DFT results

Ni₅ReO₈ in No. 8 / PBE+U / cell length a: 10.30 Å / b lattice parameter: 6.053 Å / c lattice constant: 6.099 Å / β (conventional cell): 125.2 deg
Zn₄SSeTe₂ in No. 156 / DFT (PBEsol) / directionally averaged hole effective mass (harmonic mean): 0.231 m_e
GeBi₄Te₇ in No. 164 / rev-vdW-DF2 / mean atomic volume: 33.4 Å³ per atom
MgZn₅O₆ in No. 115, uniaxial [100] strain of +1.5% / DFT (PBE) / mean atomic volume: 12.4 Å³ per atom
YNbO₄ in No. 4 / DFT (PBEsol) / cell length a: 5.159 Å / b lattice parameter: 5.177 Å / c lattice constant: 5.333 Å / density: 5.788 g/cm3 / mean distance to the closest neighbouring atom: 2.016 Å / β (conventional cell): 98.01 deg [experiment: YNbO4 (C2/c): density 5.52 g/cm³]
WMoS₃Se in No. 156, uniaxial ε_[0001] = -4.5%, ε⊥ = 0 / GW (G0W0@PBE) / calculated energy gap: 0.90 eV
Ga₅NP₄ in No. 160 / MACE-MPA-0 (machine-learned potential) / stiffness matrix element C44: 37.20 GPa / isotropic Poisson ratio (VRH): 0.295 / empirically estimated Vickers hardness: 5.894 GPa / longitudinal wave velocity of the polycrystalline aggregate: 5.616 km/s / isotropic aggregate VS: 3.030 km/s / elastic-constant Debye temperature TD: 377.4 K
thortveitite-type Y₂Si₂O₇, +3.38% [010]/[100] shear strain / DFT (PBE) / calculated energy gap: 4.89 eV
Ir₅Sn₇ in No. 107, uniaxial [001] strain of +3% / PW91 (remark: doubtful) / density of states N(E) averaged over approximately EF ± 0.4 eV: 0.376 states/eV per atom
Ta8C5 in R-3m / SevenNet-l3i5 (machine-learned potential) / formation energy from the elements: -0.60 eV/atom
NaCaHfNbO6 in F-43m / DFT (LDA) / mean atomic volume: 12.6 Å³ per atom
WZrN₂ in No. 51 / DFT (r2SCAN) / density of states N(E) averaged over approximately EF ± 0.2 eV: 0.277 states/eV per atom